A Si atom (bonded to 3 O at 1.62 Å and 1 Si at 2.44 Å; 1.1 Å from the defect's centre; 2.3 Å into the amorphous SiO2 from the interface) at an O vacancy (charge 0; 1.4 Å into the amorphous SiO2 from the interface) in a stack of SiO2 on Si(001) (model 2) was studied in PBEsol ΔSCF on HSE06 geometries (remark: atoms' shifts narrowly missed their lab check; one small model of the interface; the frozen core made Si's shifts 12% too large in test molecules), where its Si 2p core-level shift relative to the same atom in the defect-free structure equals -0.84 eV, its contribution of initial-state effects to the silicon 2p XPS shift compared with the same atom without the defect equals -0.07 eV and its Si 2p ΔBE, final-state part (with defect minus without, same atom) equals -0.77 eV.
Within HSE06 ΔSCF, a Si atom (bonded to 4 O at 1.61 to 1.63 Å; 2.4 Å into the amorphous SiO2 from the Si/SiO2 interface at the channel's lower face) in a stack of HfO2/SiO2 on a (110)-oriented silicon substrate (remark: atoms' shifts narrowly missed their lab check; one small model of the interface; the frozen core made Si's shifts 12% too large in test molecules; includes this model's interface dipole) is found to have a ΔBE(Si 2p) vs. the mean in the Si interior of 3.20 eV.
A Si atom (bonded to 2 Si at 2.38 to 2.41 Å and 2 Ge at 2.41 Å; 1.9 Å into the Si0.5Ge0.5 from the interface) in a stack of unstrained Si0.5Ge0.5(001) with an overlayer of SiO2 was studied in PBEsol ΔSCF on HSE06 geometries (remark: atoms' shifts narrowly missed their lab check; one small model of the interface; the alloy is an ordered stand-in; the frozen core made Si's shifts 12% too large in test molecules), where its Si 2p BE shift (reference: mean peak position inside the Si0.5Ge0.5) equals 0.11 eV, its ΔEB(Si 2p, initial state) relative to the Si0.5Ge0.5 interior mean equals 0.06 eV and its screening contribution to the Si 2p binding energy shift relative to the average in the Si0.5Ge0.5 interior equals 0.05 eV.
A Si atom (bonded to 4 O at 1.61 to 1.64 Å; 4.0 Å into the amorphous SiO2 from the interface) in a stack of SiO2 on 3C-SiC(001) was studied in HSE06 ΔSCF (remark: atoms' shifts narrowly missed their lab check; one small model of the interface; the frozen core made Si's shifts 12% too large in test molecules; includes this model's interface dipole), where its core-level Si 2p binding-energy shift (relative to the mean line inside the 3C-SiC) equals 2.73 eV.
Within PBEsol ΔSCF on r²SCAN geometries, the gallium–hydrogen complex (Ga_Si–H_i) in diamond cubic Si [Fd-3m] (charge 0, atom: Si with 3 Si at 2.34 to 2.35 Å and 1 Ga at 2.35 Å, 2.4 Å from the defect) (remark: such values missed their lab check; one k-point can split like atoms by about 0.3 eV; the frozen core may make Si's shifts 10 to 20% too large) is found to have a ΔEB(Si 2p) relative to the perfect crystal of -0.29 eV.
Within r²SCAN ΔSCF on HSE06 geometries, a Si atom (bonded to 4 O at 1.61 to 1.74 Å and 1 H at 1.62 Å; bonded to the added H; 0.5 Å into the amorphous SiO2 from the interface) at interstitial H (charge -1; 0.4 Å into the amorphous SiO2 from the interface) in a stack of orthorhombic Hf0.5Zr0.5O2(100) on amorphous SiO2 (remark: atoms' shifts narrowly missed their lab check; one small model of the interface; the alloy is an ordered stand-in; the frozen core made Si's shifts 12% too large in test molecules) is found to have a ΔEB(Si 2p) referenced to the average line position inside the a-SiO2 layer without the defect of -1.35 eV.
An oxygen antisite on the nitrogen site (ON) in sinoite (Si2N2O) (charge -1, atom: Si with 1 O at 1.65 Å, 2 N at 1.75 to 1.80 Å and 1 Si at 2.49 Å, 1.6 Å from the defect) was studied in HSE06 ΔSCF on r²SCAN geometries (remark: such values missed their lab check; the frozen core may make Si's shifts 10 to 20% too large), where its ΔEB(Si 2p) relative to the perfect crystal equals -1.73 eV.
Interstitial H next to interstitial H in HfSiO4 [I41/amd] (charge -2, atom: Si with 2 H at 1.57 Å and 4 O at 1.73 to 1.76 Å, 1.6 Å from the defect) was studied in r²SCAN ΔSCF (remark: such values missed their lab check; the frozen core may make Si's shifts 10 to 20% too large), where its ΔEB(Si 2p) relative to the perfect crystal equals -1.67 eV, its initial-state term of ΔEB(Si 2p) (defective minus perfect crystal) equals -1.11 eV and its final-state term of the Si 2p CLS (referenced to the defect-free bulk) equals -0.56 eV.